Computed values

intermetallic Sc4Ir3 (3-1-21) [R-3]
functional: r2SCAN
E_surf: 1.54 J/m^2

Lu2HgTe4 (lutetium mercury telluride) [Fd-3m]
functional: r2SCAN0
computed energy band gap: 0.72 eV

GaAlN2 [Pmc21]
functional: AFQMC on cohesion (with the RPA's size correction)
AFQMC atomization energy per atom: 5.22 eV atom⁻¹
fraction of the cohesive energy due to electron correlation: 39 %

Mg2TaN3 (magnesium tantalum nitride) [Cmc2_1]
functional: the RPA on two polymorphs (on r2SCAN's orbitals)
E_RPA − E_RPA(other polymorph): 79 meV per atom